| Crystal | Theory | Calculated direct–fundamental quasiparticle gap difference (G₀W₀, electron–hole interaction neglected) [eV] |
|---|---|---|
| chalcopyrite AlLiTe2 | G0W0@r2SCAN | 0.00 |